Q: What does PBEsol give for Cd$_2$GeSiN$_4$ in I$\bar{4}$?
A: The orientationally averaged effective hole mass (harmonic average) is 1.052 mₑ, the G$_{VRH}$ is 80.30 GPa, the Young's modulus (Voigt–Reuss–Hill average) is 208.7 GPa, the C$_{11}$ is 264.2 GPa and the C$_{12}$ is 127.5 GPa.

Q: What does SevenNet-0 (machine-learned potential) give for Zr2GaN in R-3m?
A: The bulk modulus B$_0$ is 137 GPa.

Task: estimate the r2SCAN result for Mg$_2$SnS$_3$O in Cm ([001]–[010] shear strain: +5.4%).
Answer: strain-induced change in total energy 3.997 meV/atom and τ$_{shear}$ 1.104 GPa

Task: estimate the r2SCAN result for NbTiPd$_2$Cu$_2$Al$_2$ in P$\bar{4}$m2.
Answer: e-ph resistivity at 300 K (I ∥ ab) 37.71 μΩ·cm, phonon-limited resistivity along the c axis at 300 K 71.81 μΩ·cm, dimensionless electron–phonon coupling λ$_{el}$-ph 0.427 and electronic mean free path at T = 300 K 4.802 nm